Simulation summary

LDA run on PtSrAs(11-20) surface (space group No. 194), 4.3 Å film finished: density of states within about 0.4 eV of the Fermi level = 0.603 states/eV per atom
GGA-PBE run on beta-tin germanium finished: density of states within about 0.4 eV of the Fermi level = 0.424 states/eV per atom
GGA-PBE run on MoTa3W4 (space group No. 6) finished: density of states within about 0.4 eV of the Fermi level = 0.804 states/eV per atom, energy of mixing from WMo and WTa in the Ama2 structure = 4.878 meV/atom
RPBE run on SnInNb6 (space group No. 200), In_Sn^{×}, 32-atom cell finished: density of states within about 0.4 eV of the Fermi level = 1.226 states/eV per atom
GGA-PBEsol run on CrWO4 (space group No. 113), V_W^{×}, 24-atom cell (remark: doubtful: the average over energy may be far from the value at the Fermi level itself, and can even change the other way) finished: density of states within about 0.4 eV of the Fermi level = 0.258 states/eV per atom, spin polarisation near the Fermi level = -44.43 %
LDA run on Ta2W4CN5 (space group Cm) finished: density of states within about 0.4 eV of the Fermi level = 0.396 states/eV per atom
LDA run on Pb2SnCa (space group No. 123), Sr_Ca, 12.5% Sr (remark: doubtful) finished: density of states within about 0.4 eV of the Fermi level = 0.371 states/eV per atom
optB88-vdW run on TaHfSi2 (space group No. 123), V_Hf^{×}, 32-atom cell finished: density of states within about 0.4 eV of the Fermi level = 0.509 states/eV per atom
GGA-PBE run on W3Mo2Si10 (space group C2/m) finished: density of states within about 0.4 eV of the Fermi level = 0.127 states/eV per atom
RPBE run on CdLi (space group No. 166) finished: density of states within about 0.4 eV of the Fermi level = 0.377 states/eV per atom
GGA-PBE run on AlGa2N2As (space group No. 156) finished: density of states within about 0.4 eV of the Fermi level = 0.180 states/eV per atom
optB88-vdW run on Heusler LiPd2Ge (space group Fm-3m), neutral Pd vacancy, 32-atom cell finished: density of states within about 0.4 eV of the Fermi level = 0.388 states/eV per atom
GGA-PBEsol run on MoCrCN (space group No. 187), O_C, 1 in 8 finished: density of states within about 0.4 eV of the Fermi level = 0.454 states/eV per atom
r²SCAN run on Nb3TaN4 (space group No. 8), V_N^{×} (next to 4 Nb and 2 Ta), 24-atom cell finished: density of states within about 0.4 eV of the Fermi level = 0.249 states/eV per atom
LDA run on Ru3TiO8 (space group No. 148), V_O^{×} (next to 2 Ru and 1 Ti), 24-atom cell finished: density of states within about 0.4 eV of the Fermi level = 0.680 states/eV per atom
optB88-vdW run on TaBiS4 (space group No. 8), V_Bi^{×}, 36-atom cell finished: density of states within about 0.4 eV of the Fermi level = 0.262 states/eV per atom